Simulation summary

## zinc-blende gallium arsenide, O incorporated on the As sublattice paired with S incorporated on the As sublattice, charge +1, spin 1/2, about Cs symmetry, nucleus: As with 4 Ga at 2.45 to 2.46 Å, 6.23 Å from the atom with the most spin, mean of 2 alike
DD-PBE0 on HSE06 geometries results
remark: this charge is never the stable one; the isotropic part lacks core polarization
⁷⁵As isotropic hfcc: 39.3 MHz
⁷⁵As dipolar hyperfine coupling A_dip (A∥ = A_iso + 2A_dip): 6.25 MHz

## hexagonal gallium nitride, As incorporated on the N sublattice paired with Li incorporated on the Ga sublattice, charge -1, spin 1/2, about C3v symmetry, nucleus: As with 3 Ga at 2.30 Å and 1 Li at 2.39 Å, part of the defect and with the most spin
DFT-HSE06 results
remark: the isotropic part lacks core polarization; in a test radical the isotropic part was over 25% off the all-electron value
⁷⁵As isotropic hfcc: 644 MHz
⁷⁵As dipolar hyperfine coupling A_dip (A∥ = A_iso + 2A_dip): 185 MHz